{"compound": "rhombohedral TaLaCa₂O₆", "space_group": "R-3", "method": "DFT-r2SCAN", "energy spacing of the two uppermost valence bands [eV]": 0.07}